Calculated properties

Within TM, Fe2PtPd2Ni2 (space group C2/m) is found to have a net spin moment of 1.21 μ_B/atom.